Simulation summary

Nb2MoCN2 (P3m1)
functional: GGA-PBE
volume: 10.8 Å³/atom